DFT results

Q: What does r²SCAN with semicore states give for an O atom (bonded to 1 In, 1 Ga and 1 Zn at 1.84 to 2.18 Å) in InGaZnO$_4$ (amorphous, low density, 5.53 g/cm³) (undefected host, quenched structure no. 5) (remark: such values missed their lab check; a learned potential made the glass; the sign means little, as η is near 1)?
A: The NQCC C_Q for ¹⁷O is -3.35 MHz.